When the intermediate in the aqueous oxidation of the Ge-Si bond of Ge(SiH3)(OH)F-SiH3 (a cluster model of SiGe) by peracetic acid (3 further explicit waters, etchant at 1 mol/L, multistep oxidation; at this point: with the bond whole) is calculated with ωB97M-V/SMD//B3LYP-D4, the bond order (Wiberg) of the Ge–Si linkage to the departing fragment is 0.45, the IAO-derived charge of the germanium center is 0.64 e and the IAO charge q(Si) of the leaving atom is 0.80 e.